When the (10-10) surface plane of wurtzite aluminum phosphide (d_slab = 13.4 Å) is calculated with HSE06@PBE, the ionization potential is 6.17 eV.